Computed values

| Crystal | Space group | Theory | Result |
|---|---|---|---|
| ErMo(CN)₈·4H₂O | P4/nmm | r2SCAN+rVV10 | c-axis electron effective mass 9.9 m0 |
| Ca₂AgBiSe₄ | P2/m | r2SCAN+rVV10 | electron effective mass along [010] 0.16 m0; electron effective mass at 13° from [101] 0.46 m0; electron effective mass at 13° from [101̄] 0.74 m0 |
| C₁₂H₁₃N₃O₆ | P2₁ | r2SCAN+rVV10 | electron effective mass along [010] 7.0 m0; electron effective mass along [100] 20 m0 |
| NaPuSn2Te4 | P2/m | r2SCAN+rVV10 | electron effective mass along [010] 6.5 m0; electron effective mass at 10° from [101] 9.2 m0; electron effective mass at 12° from [101̄] 30 m0 |
| Cs₃Er(PO₄)₂ | P3̄m1 | DFT (r2SCAN) | ab-plane effective electron mass 0.52 m0; c-axis electron effective mass 0.56 m0 |
| C₁₈H₁₆N₂O₄ | P1̄ | r2SCAN+rVV10 | electron effective mass at 12° from the normal to the bc plane 1.8 m0; electron effective mass m_e* at 10° from c 5.0 m0; m_e* at 4° from the (010) plane normal 44 m0 |
| Na₂CdSi₂O₆ | Pmn2₁ | DFT (r2SCAN) | c-axis electron effective mass 0.47 m0; electron effective mass along [100] 0.47 m0; electron effective mass along [010] 0.48 m0 |
| Ac₂MgSnO₆ | P2₁/c | DFT (r2SCAN) | electron effective mass along [010] 0.37 m0; electron effective mass at 8° from c* 0.42 m0; effective mass of electrons at an angle of 8° to the crystallographic a axis 0.44 m0 |
| KTc₂O₂F₉ | P2/c | r2SCAN+rVV10 | electron effective mass at 25° from [101] 8.1 m0; electron effective mass at 26° from [101̄] 14 m0; electron effective mass along [010] 22 m0 |
| YAg₃Sc₂S₆ | C2/m | DFT (r2SCAN) | electron effective mass at 23° from [101] 0.95 m0; electron effective mass along [010] 1.6 m0; electron effective mass at 6° from [101̄] 4.9 m0 |
| Cs2TlNiOF5 | I4mm | r2SCAN+U | ab-plane effective electron mass 0.82 m0; c-axis electron effective mass 0.46 m0 |
| Sb₂Te₃ | P3̄m1 | r2SCAN+rVV10 | ab-plane effective electron mass 0.11 m0; c-axis electron effective mass 0.29 m0 |
| LiH₂SI | Pmma | r2SCAN+rVV10 | c-axis electron effective mass 0.25 m0; electron effective mass along [010] 0.65 m0; electron effective mass along [100] 1.8 m0 |
| LiSc₂Cl₆ | R3 | DFT (r2SCAN) | ab-plane effective electron mass 6.0 m0; c-axis electron effective mass 6.0 m0 |
| C₁₈H₂₀N₈O₂Pt | P1̄ | r2SCAN+rVV10 | effective mass of electrons at an angle of 7° to the crystallographic a axis 2.6 m0; electron effective mass m_e* at 17° from c 7.8 m0 |
| Ra₃Cu₂H₈ | R3̄m | DFT (r2SCAN) | ab-plane effective electron mass 0.67 m0; c-axis electron effective mass 0.42 m0 |
| alpha-quartz-type GaAsO₄ | P3₁21 | DFT (r2SCAN) | ab-plane effective electron mass 0.45 m0; c-axis electron effective mass 0.41 m0 |
| Zn₂SiO₅ | Imm2 | DFT (r2SCAN) | electron effective mass along [010] 0.50 m0; electron effective mass along [100] 0.53 m0; c-axis electron effective mass 0.57 m0 |
| CsRb₃K₂F₆ | C2/m | DFT (r2SCAN) | electron effective mass at 18° from c* 0.49 m0; m_e* perpendicular to that axis 0.50 m0 |
| PbCrSn2Cl8 | P-1 | r2SCAN+U+rVV10 | m_e* at 15° from the (010) plane normal 7.0 m0; electron effective mass at 4° from c* 9.3 m0; effective mass of electrons at an angle of 15° to the crystallographic a axis 21 m0 |
| RbBeScS₃ | Cmcm | DFT (r2SCAN) | electron effective mass along [100] 0.49 m0; c-axis electron effective mass 0.97 m0; electron effective mass along [010] 5.3 m0 |
| Rb₂CuCoF₆ | Cmmm | r2SCAN+U | electron effective mass along [100] 3.3 m0; c-axis electron effective mass 6.8 m0 |
| C₉H₇FO₂S | P1̄ | r2SCAN+rVV10 | electron effective mass at 12° from [011] 3.1 m0; electron effective mass at 10° from [101] 11 m0; effective mass of electrons in the [110] direction 16 m0 |
| Fr₃RbS₂ | P4̄m2 | r2SCAN+rVV10 | ab-plane effective electron mass 0.30 m0; c-axis electron effective mass 0.31 m0 |
| Bi₂MgRuO₆ | P2₁/c | DFT (r2SCAN) | electron effective mass along [010] 3.0 m0; electron effective mass m_e* at 15° from c 9.6 m0; electron effective mass at 15° from the normal to the bc plane 32 m0 |
| Na₄VO₄(OH) | Pnma | DFT (r2SCAN) | electron effective mass along [100] 7.6 m0; electron effective mass along [010] 8.0 m0; c-axis electron effective mass 8.5 m0 |
| RbTeSe | C2 | r2SCAN+rVV10 | c-axis electron effective mass 0.26 m0; effective electron mass along a* 0.71 m0; electron effective mass along [010] 1.6 m0 |
| Sm2NiMnO6 | P21/c | r2SCAN+U | electron effective mass perpendicular to the ab plane 1.6 m0; electron effective mass along [010] 1.8 m0; electron effective mass along [100] 2.8 m0 |
| Al₂Sn(BO₃)₂F₂ | I4₁/amd | DFT (r2SCAN) | ab-plane effective electron mass 1.5 m0; c-axis electron effective mass 1.2 m0 |
| K₃UI₂Br₆ | C2/m | r2SCAN+U | electron effective mass at 19° from [101̄] 15 m0 |
| Mg5(BO3)3F | Pnma | DFT (r2SCAN) | electron effective mass along [010] 0.45 m0; electron effective mass along [100] 0.46 m0; c-axis electron effective mass 0.53 m0 |
| Fr3LaNb2O8 | P-3m1 | DFT (r2SCAN) | ab-plane effective electron mass 0.41 m0; c-axis electron effective mass 0.44 m0 |